[PBE0-D3(BJ) on r2SCAN+rVV10 geometries] amorphous Hf2Si2O5N2, reaction Hf-N + HCl → Hf-Cl + H-N of one molecule with one Hf-N bond, lowest found in a search over such bonds (remark: barely checked against measurements; a learned potential made the glass; probably about 0.2 eV too low, to judge by coupled cluster on molecules; the search is unsure in glasses with a metal; the molecule may have easier ways to react; the attacked bond doesn't fully break): transition-state energy (relative to the free gas and the empty glass) = 0.74 eV
[rev-vdW-DF2 on r2SCAN+rVV10 geometries] Y2Si2O7 with an amorphous structure, reaction Si-O + NH3 → Si-NH2 + H-O of one molecule with one Si-O bond, for a representative 1.64 Å bond between the Si under attack (bound to 4 O) and the leaving-group O (bound to 2 Si and 1 Y, at 101° and 121° to the bond) (remark: barely checked against measurements; a learned potential made the glass; other bonds change too; probably about 0.2 eV too low, to judge by coupled cluster on molecules; the search is unsure in glasses with a metal; the highest of 2 saddles; includes a lasting rearrangement of the glass): transition-state energy (relative to the free gas and the empty glass) = 2.34 eV
[r2SCAN on r2SCAN+rVV10 geometries] porous low-k organosilicate glass (SiCOH) with two methyl groups per three Si atoms (simulated as Si27C18O45H54), reaction Si-CH3 + CH3OH → Si-OCH3 + CH4 of one molecule with one Si-CH3 bond, at a typical Si–C linkage of 1.84 Å, target Si bonded to 3 O and 1 C, leaving C to 3 H and 1 Si, with Si–C–X angles of 109°, 111° and 112° (remark: barely checked against measurements; the glass is a bond-switching model; probably about 0.2 eV too low, to judge by coupled cluster on molecules): transition-state energy (relative to the free gas and the empty glass) = 1.92 eV, activation barrier (from the molecule's lowest state beside the bond) = 2.22 eV
[r2SCAN+rVV10] As2Se3 with an amorphous structure, reaction Se-Se + H2O → Se-OH + H-Se of one molecule with one Se-Se bond, at one 2.46 Å bond picked for a low transition state, with the attacked Se bonded to 1 As and 1 Se, and the leaving Se to 1 As and 1 Se at an angle of 80° to the bond (remark: barely checked against measurements; a learned potential made the glass; probably about 0.2 eV too low, to judge by coupled cluster on molecules): transition-state energy (relative to the free gas and the empty glass) = 1.15 eV, activation barrier (from the molecule's lowest state beside the bond) = 1.38 eV
[r2SCAN+rVV10] amorphous Ga2O3, reaction Ga-O + NH3 → Ga-NH2 + H-O of one molecule with one Ga-O bond, at one 1.78 Å bond picked for a low transition state, with the attacked Ga bonded to 4 O, and the leaving O to 2 Ga at an angle of 140° to the bond (remark: barely checked against measurements; a learned potential made the glass; other bonds change too; probably about 0.2 eV too low, to judge by coupled cluster on molecules; the search is unsure in glasses with a metal; the attacked bond doesn't fully break): transition-state energy (relative to the free gas and the empty glass) = 0.21 eV, activation barrier (from the molecule's lowest state beside the bond) = 0.42 eV
[r2SCAN on r2SCAN+rVV10 geometries] amorphous SiO2 with one OH group to six Si (modelled as Si36O75H6), reaction Si-O + HBr → Si-Br + H-O of one molecule with one Si-O bond, at one 1.61 Å bond picked for a low product, with the attacked Si bonded to 4 O, and the leaving O to 2 Si at an angle of 141° to the bond (remark: barely checked against measurements; the glass is a bond-switching model; probably about 0.2 eV too low, to judge by coupled cluster on molecules): transition-state energy (relative to the free gas and the empty glass) = 1.37 eV, activation barrier (from the molecule's lowest state beside the bond) = 1.20 eV
[HSE06-D3(BJ)//r2SCAN+rVV10 with a ωB97M-V cluster correction] β-Si3N4(0001) surface with 6.0 OH groups and 6.0 NH groups per nm², etch step (*N)SiF3 + HF(g) + H2O(g) → *NH + H2O(g) + SiF4(g) (HF breaking the last Si-N back bond, with H2O as the proton's relay; once the site has reacted with 2 HF), supercell cross-section 1.50 nm² (remark: r2SCAN+rVV10 missed its lab check on barriers; the reference surface relaxed to a lower form; the surface is metastable, as it has a lower form): transition-state energy (relative to the separated reactants) = 0.47 eV, reverse barrier (from the adsorbed products) = 2.02 eV
[r2SCAN+rVV10] densified amorphous SiO2, reaction Si-O + H2 → Si-H + H-O of one molecule with one Si-O bond, at one 1.62 Å bond picked as typical, with the attacked Si bonded to 4 O, and the leaving O to 2 Si at an angle of 137° to the bond (remark: barely checked against measurements; the glass is a bond-switching model; probably about 0.2 eV too low, to judge by coupled cluster on molecules): transition-state energy (relative to the free gas and the empty glass) = 2.73 eV, activation barrier (from the molecule's lowest state beside the bond) = 2.34 eV